Computed values

| Compound | Symmetry | System | Theory | Result |
|---|---|---|---|---|
| NbMoSe4 | - | 2D form, isotropic in-plane strain of +1.6% | PBEsol | mean nearest-neighbour (NN) spacing 2.547 Å; z_max − z_min of the atomic positions 3.322 Å; shortest center-to-vertex distance in the Mo coordination polyhedron 2.539 Å; distance from molybdenum to the furthest atom in its first coordination sphere 2.547 Å |
| B1 ZrN | - | (001) in-plane biaxial strain of +2.4%, no out-of-plane cell relaxation | PBEsol | mean nearest-neighbour (NN) spacing 2.276 Å; shortest center-to-vertex distance in the Zr coordination polyhedron 2.276 Å; distance from zirconium to the furthest atom in its first coordination sphere 2.331 Å |
| GeSiO4 | No. 65 | lattice parameters set to ZrSiO4 values | PBE | mean nearest-neighbour (NN) spacing 1.921 Å; average nearest-neighbor distance at the 6-coordinate Ge site 2.015 Å |
| BiGaPAs | No. 156 | lattice parameters set to InGaPAs values | PBEsol | mean nearest-neighbour (NN) spacing 2.569 Å; average nearest-neighbor distance at the 4-coordinate Bi site 2.853 Å |
| SrSc2B2O7 | No. 155 | lattice parameters set to BaSc2B2O7 values | r2SCAN | mean nearest-neighbour (NN) spacing 1.628 Å; average nearest-neighbor distance at the 6-coordinate Sr site 2.673 Å |
| SnSiSSe3 | - | 2D form, isotropic in-plane strain of +1.2% | r2SCAN | mean nearest-neighbour (NN) spacing 2.495 Å; z_max − z_min of the atomic positions 3.049 Å; shortest center-to-vertex distance in the Sn coordination polyhedron 2.601 Å; distance from tin to the furthest atom in its first coordination sphere 2.696 Å |
| Bi2Se2Te | - | 2D form | LDA | mean nearest-neighbour (NN) spacing 2.902 Å; z_max − z_min of the atomic positions 7.204 Å; a 4.154 Å; average nearest-neighbor distance at the 3-coordinate Bi site 2.832 Å |
| GaAlO3 | Cm | -4.5% biaxial strain in the (001) plane, other dimensions held | PBEsol | mean nearest-neighbour (NN) spacing 1.791 Å; shortest center-to-vertex distance in the Ga coordination polyhedron 1.791 Å; distance from gallium to the furthest atom in its first coordination sphere 1.987 Å |